r²SCAN predicts that FeB-type YbCu has a plasma frequency ωp of 3.45 eV, a r.m.s. Fermi speed of 3.54 ×10⁵ m/s, a ρ0λ product of 15.4 ×10⁻¹⁶ Ω m², a minimum unscreened plasma frequency of 2.90 eV, a maximum Drude plasma frequency of 3.82 eV and a ρ × λ (best axis) of 12.3 ×10⁻¹⁶ Ω m².
r²SCAN predicts that tetragonal TaMnIrZn (space group I4̄m2) has a bulk modulus B of 194 GPa.
r²SCAN predicts that cubic HfIr₂Zn (space group Fm3̄m) has a C11 of 322 GPa, a C12 of 186 GPa and a C44 of 127 GPa.
r²SCAN gives tetragonal Al₂SiS (space group I4̄2d) an E(VB) − E(VB−1) of 0.00 eV.
r²SCAN predicts that orthorhombic Np₃ZrP₄ (space group Cmmm) has a net spin moment μS from a spin-orbit calculation of 10.86 μB per formula unit.
HSE06 gives monoclinic Cs₂NaSe₂ (space group C2/m) a theoretical band gap Eg of 2.13 eV.
r²SCAN predicts that orthorhombic SrNi₂Si₃ (space group Cmcm) has a plasma frequency ωp of 2.24 eV, a r.m.s. Fermi speed of 3.87 ×10⁵ m/s, a ρ0λ product of 40.9 ×10⁻¹⁶ Ω m², a minimum unscreened plasma frequency of 1.72 eV, a maximum Drude plasma frequency of 2.59 eV and a ρ × λ (best axis) of 30.6 ×10⁻¹⁶ Ω m².
HSE06 gives orthorhombic BaYAuTe₂S (space group Cmcm) a theoretical lowest direct bandgap of 1.69 eV, a theoretical E_gap with SO coupling of 1.22 eV and a theoretical minimum direct band gap with spin-orbit coupling of 1.58 eV.
HSE06 predicts that monoclinic Re₂BrCl₈ (space group C2/m) has a theoretical band gap Eg of 0.00 eV.
HSE06 gives triclinic HgRuF₆ (space group P1̄) a theoretical band gap Eg of 2.04 eV.
r2SCAN + SOC gives tetragonal Ca₂AlO₃Br (space group P4/nmm) a valence-band spin splitting Δv of 0.00 meV, a valence-band spin-splitting strength αv of 0.00 eV Å, a spin splitting of the conduction band of 0.00 meV and a conduction-band spin-splitting coefficient α of 0.00 eV Å.
r²SCAN gives monoclinic Am₃NbO₆ (space group P2₁/c) a conduction-band effective mass of 30.00 m0.
r²SCAN gives trigonal AgCuGeF₆ (space group P3̄1c) an average volume per atom of 13.8 Å³ per atom.
r²SCAN gives orthorhombic Zr₂ZnAs (space group Amm2) a formation enthalpy of -0.84 eV per atom.
r²SCAN gives cubic ZrCrRuAl (space group F4̄3m) an average Bader volume of Zr of 13.3 Å3, an average Bader volume of Cr of 14.6 Å3, an average Bader volume of Ru of 24.6 Å3 and an average Bader volume of Al of 10.4 Å3.
r²SCAN gives tetragonal YMgRh₂ (space group P4/mmm) a CIELAB lightness L* of 79, a CIELAB a* (+ red, − green) of -1, a b* value of 7 and a chroma (C*ab) of 7.